| Compound | Symmetry | System | Functional | Remark | Substitution energy [eV] |
|---|---|---|---|---|---|
| Sb2AsS2 | C2/m | Ni_Sb (3-fold site), 1 in 12 | r2SCAN meta-GGA | doubtful: it includes the strain energy of another functional's geometry | 1.40 |
| Ba3ScRu2O9 | P-3m1 | La substituting for Ba (site 1 of 2), 1 in 6 | WC | doubtful: it includes the strain energy of another functional's geometry | -1.22 |